When AsCsZn (space group P$\bar{6}$m2, #187) is calculated with LDA, the elastic modulus C$_{33}$ is 59.00 GPa, the elastic modulus C$_{44}$ is 17.42 GPa, the Poisson's ratio (Hill) is 0.239, the isotropic aggregate V$_{P}$ is 3.654 km s⁻¹, the speed of sound (shear waves, polycrystal) is 2.140 km s⁻¹ and the elastic-constant Debye temperature T$_{D}$ is 230.7 K.
When Ag$_{2}$P$_{4}$Sr$_{3}$Zn$_{2}$ (space group P$\bar{3}$m1, #164) is calculated with r2SCAN, the elastic modulus C$_{33}$ is 101.7 GPa, the elastic modulus C$_{44}$ is 36.61 GPa, the Poisson's ratio (Hill) is 0.239, the isotropic aggregate V$_{P}$ is 4.888 km s⁻¹, the speed of sound (shear waves, polycrystal) is 2.861 km s⁻¹ and the elastic-constant Debye temperature T$_{D}$ is 335.7 K.
We ran HSE06 on CoFeP$_{2}$Sr (space group I$\bar{4}$m2, #119) and found that its elastic modulus C$_{33}$ is 120.8 GPa, its elastic modulus C$_{44}$ is 52.61 GPa, its Poisson's ratio (Hill) is 0.222, its isotropic aggregate V$_{P}$ is 6.016 km s⁻¹, its speed of sound (shear waves, polycrystal) is 3.597 km s⁻¹ and its elastic-constant Debye temperature T$_{D}$ is 470.1 K.
When As$_{2}$BiLa$_{3}$ (space group P$\bar{3}$m1, #164) is calculated with PBEsol, the elastic modulus C$_{33}$ is 96.00 GPa, the elastic modulus C$_{44}$ is 53.29 GPa, the Poisson's ratio (Hill) is 0.270, the isotropic aggregate V$_{P}$ is 3.979 km s⁻¹, the speed of sound (shear waves, polycrystal) is 2.235 km s⁻¹ and the elastic-constant Debye temperature T$_{D}$ is 236.8 K.
When ordered SrAg$_{4}$Zn$_{0.5}$Hg$_{0.5}$ (space group P$\bar{6}$m2, #187) is calculated with HSE06, the elastic modulus C$_{33}$ is 102.4 GPa, the elastic modulus C$_{44}$ is 22.33 GPa, the Γ-point frequency of the computational cell's topmost phonon branch is 191.6 cm-1, the energy relative to the composition-weighted average of SrAg$_{4}$Zn and SrAg$_{4}$Hg in their P$\bar{6}$m2 forms is 1.223 meV atom⁻¹, the Poisson's ratio (Hill) is 0.319 and the isotropic aggregate V$_{P}$ is 3.332 km s⁻¹.
When Ag$_{2}$BaSe$_{2}$ (space group I4/mmm, #139) is calculated with PBEsol, the elastic modulus C$_{33}$ is 90.18 GPa, the elastic modulus C$_{44}$ is 17.50 GPa, the Poisson's ratio (Hill) is 0.328, the isotropic aggregate V$_{P}$ is 3.491 km s⁻¹, the speed of sound (shear waves, polycrystal) is 1.766 km s⁻¹ and the elastic-constant Debye temperature T$_{D}$ is 205.0 K.
We ran PBEsol on SrAu4P2 (space group R-3m) and found that its elastic modulus C$_{33}$ is 105.2 GPa, its elastic modulus C$_{44}$ is 16.74 GPa, its Poisson's ratio (Hill) is 0.412, its isotropic aggregate V$_{P}$ is 3.098 km s⁻¹, its speed of sound (shear waves, polycrystal) is 1.196 km s⁻¹ and its elastic-constant Debye temperature T$_{D}$ is 150.7 K.
When BeCd$_{2}$HgTe$_{4}$ (space group I$\bar{4}$2m, #121) is calculated with PBEsol, the elastic modulus C$_{33}$ is 61.56 GPa, the elastic modulus C$_{44}$ is 24.37 GPa, the Γ-point frequency of the computational cell's topmost phonon branch is 433.3 cm-1, the energy relative to the composition-weighted average of BeCd$_{3}$Te$_{4}$ and BeHg$_{3}$Te$_{4}$ in their I$\bar{4}$2m forms is 0.553 meV atom⁻¹, the Poisson's ratio (Hill) is 0.323 and the isotropic aggregate V$_{P}$ is 3.304 km s⁻¹.
When CuPd$_{2}$Sc$_{3}$ (space group P4/mmm, #123) is calculated with HSE06, the elastic modulus C$_{33}$ is 176.3 GPa, the elastic modulus C$_{44}$ is 44.52 GPa, the Poisson's ratio (Hill) is 0.298, the isotropic aggregate V$_{P}$ is 5.199 km s⁻¹, the speed of sound (shear waves, polycrystal) is 2.789 km s⁻¹ and the elastic-constant Debye temperature T$_{D}$ is 355.0 K.
When K5InO2S (space group P4/mmm) is calculated with HSE06, the elastic modulus C$_{33}$ is 46.65 GPa, the elastic modulus C$_{44}$ is 13.74 GPa, the Poisson's ratio (Hill) is 0.236, the isotropic aggregate V$_{P}$ is 3.972 km s⁻¹, the speed of sound (shear waves, polycrystal) is 2.336 km s⁻¹ and the elastic-constant Debye temperature T$_{D}$ is 249.8 K.
When In$_{2}$KSe$_{4}$Ta (space group I$\bar{4}$2m, #121) is calculated with PBEsol, the elastic modulus C$_{33}$ is 31.48 GPa, the elastic modulus C$_{44}$ is 3.57 GPa, the Γ-point frequency of the computational cell's topmost phonon branch is 274.1 cm-1, the Poisson's ratio (Hill) is 0.352, the isotropic aggregate V$_{P}$ is 2.382 km s⁻¹ and the speed of sound (shear waves, polycrystal) is 1.139 km s⁻¹.
When AuIn$_{4}$Ni (space group P4/mmm, #123) is calculated with HSE06, the elastic modulus C$_{33}$ is 119.3 GPa, the elastic modulus C$_{44}$ is 40.43 GPa, the Poisson's ratio (Hill) is 0.310, the isotropic aggregate V$_{P}$ is 3.737 km s⁻¹, the speed of sound (shear waves, polycrystal) is 1.960 km s⁻¹ and the elastic-constant Debye temperature T$_{D}$ is 234.7 K.
When AsBa (space group P$\bar{6}$2m, #189) is calculated with PBEsol, the elastic modulus C$_{33}$ is 53.93 GPa, the elastic modulus C$_{44}$ is 22.68 GPa, the Poisson's ratio (Hill) is 0.303, the isotropic aggregate V$_{P}$ is 3.443 km s⁻¹, the speed of sound (shear waves, polycrystal) is 1.829 km s⁻¹ and the elastic-constant Debye temperature T$_{D}$ is 186.4 K.
When AuC$_{2}$Nb$_{4}$S (space group P$\bar{6}$m2, #187) is calculated with PBEsol, the elastic modulus C$_{33}$ is 326.9 GPa, the elastic modulus C$_{44}$ is 110.2 GPa, the Poisson's ratio (Hill) is 0.297, the isotropic aggregate V$_{P}$ is 6.174 km s⁻¹, the speed of sound (shear waves, polycrystal) is 3.317 km s⁻¹ and the elastic-constant Debye temperature T$_{D}$ is 457.6 K.
We ran PBEsol on CsLiS (space group P6$_{3}$/mmc, #194) and found that its elastic modulus C$_{33}$ is 52.44 GPa, its elastic modulus C$_{44}$ is 16.37 GPa, its Poisson's ratio (Hill) is 0.230, its isotropic aggregate V$_{P}$ is 3.745 km s⁻¹, its speed of sound (shear waves, polycrystal) is 2.219 km s⁻¹ and its elastic-constant Debye temperature T$_{D}$ is 244.6 K.
We ran PBEsol on NbNi$_{5}$ (space group P$\bar{6}$2m, #189) and found that its elastic modulus C$_{33}$ is 397.8 GPa, its elastic modulus C$_{44}$ is 76.00 GPa, its Poisson's ratio (Hill) is 0.342, its isotropic aggregate V$_{P}$ is 6.045 km s⁻¹, its speed of sound (shear waves, polycrystal) is 2.960 km s⁻¹ and its elastic-constant Debye temperature T$_{D}$ is 439.8 K.
We ran PBEsol on LiSbSr (space group P4/nmm, #129) and found that its elastic modulus C$_{33}$ is 47.91 GPa, its elastic modulus C$_{44}$ is 26.33 GPa, its Poisson's ratio (Hill) is 0.214, its isotropic aggregate V$_{P}$ is 3.956 km s⁻¹, its speed of sound (shear waves, polycrystal) is 2.386 km s⁻¹ and its elastic-constant Debye temperature T$_{D}$ is 262.2 K.
We ran HSE06+D3(BJ) on S$_{3}$Se$_{2}$TeZr$_{3}$ (space group P3m1, #156) and found that its elastic modulus C$_{33}$ is 59.97 GPa, its elastic modulus C$_{44}$ is 17.89 GPa and its Poisson's ratio (Hill) is 0.216.
When AsC$_{2}$Hf$_{4}$Se (space group P$\bar{6}$m2, #187) is calculated with PBEsol, the elastic modulus C$_{33}$ is 329.3 GPa, the elastic modulus C$_{44}$ is 155.4 GPa, the Poisson's ratio (Hill) is 0.225, the isotropic aggregate V$_{P}$ is 5.314 km s⁻¹, the speed of sound (shear waves, polycrystal) is 3.166 km s⁻¹ and the elastic-constant Debye temperature T$_{D}$ is 419.0 K.
We ran HSE06+D3(BJ) on ordered PtS$_{1.5}$Te$_{0.5}$ (space group P3m1, #156) (remark: doubtful: it relaxed to a cell whose proportions differ from the given one's by over 8%) and found that its elastic modulus C$_{33}$ is 48.06 GPa, its elastic modulus C$_{44}$ is 63.21 GPa and its Poisson's ratio (Hill) is 0.199.
We ran HSE06 on AuGa$_{3}$Sc$_{2}$ (space group P3m1, #156) and found that its elastic modulus C$_{33}$ is 146.1 GPa, its elastic modulus C$_{44}$ is 70.19 GPa, its Poisson's ratio (Hill) is 0.236, its isotropic aggregate V$_{P}$ is 4.876 km s⁻¹, its speed of sound (shear waves, polycrystal) is 2.866 km s⁻¹ and its elastic-constant Debye temperature T$_{D}$ is 358.4 K.
When CsHgI$_{6}$In (space group P312, #149) is calculated with PBEsol, the elastic modulus C$_{33}$ is 11.51 GPa, the elastic modulus C$_{44}$ is 3.80 GPa, the Poisson's ratio (Hill) is 0.370, the isotropic aggregate V$_{P}$ is 1.769 km s⁻¹, the speed of sound (shear waves, polycrystal) is 0.804 km s⁻¹ and the elastic-constant Debye temperature T$_{D}$ is 74.41 K.
We ran PBEsol on AsPdS$_{4}$V$_{2}$ (space group P$\bar{3}$m1, #164) and found that its elastic modulus C$_{33}$ is 359.5 GPa, its elastic modulus C$_{44}$ is 20.17 GPa, its Poisson's ratio (Hill) is 0.324, its isotropic aggregate V$_{P}$ is 5.636 km s⁻¹, its speed of sound (shear waves, polycrystal) is 2.877 km s⁻¹ and its elastic-constant Debye temperature T$_{D}$ is 381.1 K.
We ran LDA on CaClO$_{6}$Tl (space group P312, #149) and found that its elastic modulus C$_{33}$ is 118.3 GPa, its elastic modulus C$_{44}$ is 32.20 GPa, its Poisson's ratio (Hill) is 0.336, its isotropic aggregate V$_{P}$ is 5.199 km s⁻¹, its speed of sound (shear waves, polycrystal) is 2.586 km s⁻¹ and its elastic-constant Debye temperature T$_{D}$ is 373.9 K.